Simulation summary

Calculations on NbIr2Cu in I4/mmm with revTPSS (remark: doubtful: it includes the strain energy of another functional's geometry) yield a formation energy of -0.3 eV per atom.
Calculations on Sn3TiS7Te in P3m1 with rVV10 yield a bulk modulus of 36 GPa.
Calculations on tetragonal EuAg$_{3}$Ga in I4mm with PBEsol+U yield a density of states within about 0.2 eV of the Fermi level of 0.464 states/eV per atom, a spin polarisation near the Fermi level of 13.46 % and a largest spin moment on one atom of 6.752 μB.
Calculations on In4Se3S in R3m (at 1.5 GPa) with PET-MAD-S 1.6+D3(BJ) (machine-learned potential) yield a volume of 27 Å³ per atom.
Calculations on monoclinic BaSrLaTaO$_{6}$ in Cm with r2SCAN+D3(BJ) yield a volume of 16 Å³ per atom.
With HSE06+D3(BJ), we obtain for monoclinic GaAt$_{3}$ in C2/m a bulk modulus of 19 GPa.
Calculations on hexagonal NdHI$_{2}$ in P6$_{3}$/mmc (+2.25% shear strain between [11-20] and [0001]) with DFT-LDA yield a largest spin moment on one atom of 3.123 μB.
Calculations on tetragonal CaPtAl$_{3}$ in I4mm with HSE06 hybrid DFT yield an elastic constant C33 of 141.1 GPa, an elastic constant C44 of 39.06 GPa, a Poisson's ratio (Hill average) of 0.307, a longitudinal speed of sound in a polycrystal of 4.996 km/s, a transverse speed of sound in a polycrystal of 2.638 km/s and an elastic Debye temperature of 325.1 K.
Calculations on monoclinic MoTiSiGe$_{3}$ in C2 (-0.75% biaxial strain in the (010) plane) with r2SCAN meta-GGA yield a longest distance from Si to its first shell of neighbours of 3.338 Å and a strain normal to the (010) plane of 0.800 %.
Calculations on Sc4Sb3Se in Pm-3m with DFT-LDA yield a bulk modulus of 82 GPa.
Calculations on Au2N2C2SO in Pm (+1% biaxial strain in the (001) plane) with HSE06+D3 yield a theoretical band gap of 3.0 eV.
Experiment gives ZnAs2 (P21/c) a formation enthalpy of -10 kcal/mol, or -0.145 eV/atom (298 K). With PET-MAD-S 1.6 (machine-learned potential), we obtain for orthorhombic ZnAs$_{2}$ in Pna2$_{1}$ a formation energy of -0.2 eV per atom.
With HSE06 hybrid DFT, we obtain for orthorhombic Ta$_{4}$Pd in Fmmm a formation energy of -0.2 eV per atom.
Calculations on HgZn4SeTe4 in Cm with PET-OMAD-S (machine-learned potential) yield a bulk modulus of 48 GPa.
Calculations on cubic AuCuSi in F$\bar{4}$3m with HSE06 hybrid DFT yield a density of states within about 0.2 eV of the Fermi level of 0.302 states/eV per atom and a mean Fermi velocity of 13.39 10⁵ m/s.
Calculations on rhombohedral BaCuGe$_{2}$ in R$\bar{3}$m (on the lattice of BaPdGe2) with MS2 yield a mean Fermi velocity of 5.660 10⁵ m/s.